Task: estimate the BLYP result for Ca2IrPtSn4 in Amm2.
Answer: average DOS within approximately ±0.4 eV of the Fermi level 0.431 states/eV per atom

Task: estimate the r2SCAN result for a neutral Co-on-Ta antisite defect (16-fold site) in hexagonal TaCo in P63/mmc (36 atoms per supercell).
Answer: average displacement of first-nearest-neighbor atoms away from the defect site -0.027 Å and greatest distance moved by any host atom 0.252 Å

Q: What does r2SCAN+D3(BJ) give for a two-dimensional crystal of monoclinic TeAsI in P21/m (1-layer)?
A: The electron affinity (EA) is 4.3 eV.

Task: estimate the r2SCAN+SOC result for tetragonal Nb5Ru3(110) surface in P4/mmm (11.2 Å thin film).
Answer: E_vac − E_F 4.3 eV

Task: estimate the r2SCAN result for orthorhombic TiMoFe in Imma.
Answer: cell parameter a 5.038 Å, unit-cell edge length b 5.115 Å, unit-cell edge length c 6.701 Å, density 7.680 g/cm^3, average nearest-neighbor distance ⟨d_NN⟩ 2.566 Å and mean Mo–neighbor distance (6 nearest neighbors) 2.476 Å

Q: What does PBEsol give for rhombohedral Ti2CoAl(11-20) surface in R3m (5.7 Å thin film)?
A: The average nearest-neighbor distance ⟨d_NN⟩ is 2.392 Å, the distance between the top and bottom atomic planes of the slab is 4.466 Å and the separation of the closest pair of atoms is 2.221 Å.

Task: estimate the PBEsol result for tetragonal Y2MnPt3Al4 in P-4m2 (remark: doubtful: it relaxed to a cell whose proportions differ from the given one's by over 8%).
Answer: average DOS within approximately ±0.4 eV of the Fermi level 0.634 states/eV per atom, near-E_F spin polarization -10.46 % and maximum local spin moment 2.715 μB

Q: What does r2SCAN give for Cs2MgPbAsP in Pmm2?
A: The density is 4.912 g/cm^3, the average nearest-neighbor distance ⟨d_NN⟩ is 3.132 Å, the mean P–neighbor distance (4 nearest neighbors) is 2.802 Å and the mean As–neighbor distance (4 nearest neighbors) is 2.909 Å.

Q: What does HSE06 give for an Au-on-Si substitution (site 1 of 3) in orthorhombic BaSi2 (1 in every 32 substituted) (remark: doubtful: a label or description may not fit the structure that was computed)?
A: The average bond length at the dopant site (3 nearest neighbors) is 2.833 Å.

Task: estimate the r2SCAN result for monoclinic SiO2 in P21/c.
Answer: ΔH_f -3.0 eV atom⁻¹
When SiO2 (cristobalite) is measured, the formation enthalpy is -909.5 kJ/mol (298 K).

Q: What does PBEsol give for tetragonal NbAu2Ag in P4/mmm (remark: without LO-TO splitting)?
A: The highest Γ-point phonon frequency is 201 cm-1.

Q: What does HSE06 give for a P-on-As substitution (site 1 of 3) in orthorhombic Ba2AuCu3As4 in C222 (1 in every 12 substituted)?
A: The average DOS within approximately ±0.4 eV of the Fermi level is 0.289 states/eV per atom.

Q: What does r2SCAN give for a Mg-on-Zn substitution (next to 1 Pd and 2 Zn) in monoclinic Ba3Pd2Zn4 in C2/m (1 in every 12 substituted)?
A: The cell parameter a is 12.19 Å, the unit-cell edge length b is 4.527 Å, the unit-cell edge length c is 9.151 Å, the average bond length at the dopant site (3 nearest neighbors) is 2.740 Å and the relative change in volume per atom is 1.514 %.

Q: What does PBEsol give for ZrSc17As6P9S3 in P1?
A: The average DOS within approximately ±0.4 eV of the Fermi level is 0.242 states/eV per atom.

Q: What does vdW-DF3-opt2 give for tetragonal SrPbSe2(110) surface in P4/mmm (12.3 Å thin film)?
A: The ionization potential is 4.5 eV.

Task: estimate the N12 result for orthorhombic Zr2Al in Cmcm.
Answer: mean atomic volume 20 Å³ per atom